With r²SCANh, we obtain for Sr2AlNbO6 [Fm-3m] an electronic permittivity of 4.06.
Calculations on Er-211 (Er-211) with LDA yield an electronic permittivity of 8.64.
Calculations on monoclinic CaTe<sub>2</sub>O<sub>5</sub> [P2<sub>1</sub>/c] with revPBE yield an electronic permittivity of 3.40.
With PBE0, we obtain for double perovskite barium magnesium tungstate [Fm-3m] an electronic permittivity of 4.02.